First-principles data

Crystal; Symmetry; Theory; Result
Ca2Rh2CuSi3; Amm2, no. 38; r2SCAN meta-GGA; bulk resistivity times mean free path along the axis where the product is largest 24.5 ×10⁻¹⁶ Ω m²
Sr2AgHfS5; Cmc2_1, no. 36; r2SCAN meta-GGA; bulk resistivity times mean free path along the axis where the product is largest 797 ×10⁻¹⁶ Ω m²
Pd2IrSe2; Ibam, no. 72; r2SCAN meta-GGA; bulk resistivity times mean free path along the axis where the product is largest 25.3 ×10⁻¹⁶ Ω m²
CaY4Ag5; P4/mmm, no. 123; r2SCAN meta-GGA; bulk resistivity times mean free path along the axis where the product is largest 19.5 ×10⁻¹⁶ Ω m²
Zr3SnCN; P-3m1, no. 164; r2SCAN meta-GGA; bulk resistivity times mean free path along the axis where the product is largest 75.7 ×10⁻¹⁶ Ω m²
Ba5Rh2; C2/c; r2SCAN meta-GGA; bulk resistivity times mean free path along the axis where the product is largest 58.2 ×10⁻¹⁶ Ω m²
Ti2CN; R-3m, no. 166; r2SCAN meta-GGA; bulk resistivity times mean free path along the axis where the product is largest 8.93 ×10⁻¹⁶ Ω m²
Pt9ZnGa2; P4/mmm, no. 123; r2SCAN meta-GGA; bulk resistivity times mean free path along the axis where the product is largest 11.5 ×10⁻¹⁶ Ω m²
ZrRhIn; Pnma, no. 62; r2SCAN meta-GGA; bulk resistivity times mean free path along the axis where the product is largest 28.7 ×10⁻¹⁶ Ω m²
Ba5Ca; Cmmm, no. 65; r2SCAN meta-GGA; "bulk resistivity times mean free path along the axis where the product is largest 83.5 ×10⁻¹⁶ Ω m²; spin polarization of the current -11 %"
Hf6ZnAl; P4/mmm; r2SCAN meta-GGA; bulk resistivity times mean free path along the axis where the product is largest 15.7 ×10⁻¹⁶ Ω m²
La2Rh3PdGe4; P-4m2, no. 115; r2SCAN meta-GGA; bulk resistivity times mean free path along the axis where the product is largest 36.5 ×10⁻¹⁶ Ω m²
Mg3Ni4P4; Immm, no. 71; r2SCAN meta-GGA; bulk resistivity times mean free path along the axis where the product is largest 26.9 ×10⁻¹⁶ Ω m²
Cs3Hg2CdBr9; P-3m1, no. 164; r2SCAN+rVV10; bulk resistivity times mean free path along the axis where the product is largest 580 ×10⁻¹⁶ Ω m²
Ti5Co4Rh; P4/mmm, no. 123; r2SCAN meta-GGA; bulk resistivity times mean free path along the axis where the product is largest 57.9 ×10⁻¹⁶ Ω m²
BaPdAgSn2; P4/nmm; r2SCAN meta-GGA; bulk resistivity times mean free path along the axis where the product is largest 26.3 ×10⁻¹⁶ Ω m²